According to PBE, SrNb3C6 (No. 160) has a density of 5.698 g/cm³, a mean distance to the nearest neighbour of 1.727 Å, a lattice constant a of 11.45 Å, a lattice constant c of 3.374 Å and a mean distance from the C site to its 3 nearest neighbours of 1.902 Å.
In experiments on TiO2 (phase not stated), the band gap is 3.0 eV (bulk). At the PBE0 level, TiO2 (Fd-3m) shows a calculated band gap of 5.41 eV.